DFT results

Crystal; Case; Theory; Remark; Initial-state O 1s core-level shift (CLS) from the mean O binding energy in the defect-free film [eV]; Initial-state O 1s core-level binding energy shift relative to the same atom in the defect-free structure [eV]
amorphous form of InGaZnO4; "O atom (bonded to 1 In, 1 Ga and 2 Zn; 3.21 Å from the defect) at an O vacancy (charge +2; the missing O was bonded to 2 Ga and 1 Zn; nearest metals Ga at 2.1 Å, Zn at 2.2 Å, Ga at 2.6 Å, Zn at 3.0 Å and In at 3.2 Å)"; r2SCAN; "not checked against measurements; a learned potential made the glass; without the cell's charged background, about 0.2 eV higher per unit of positive charge; with the core hole its sign may differ"; 0.76; 0.17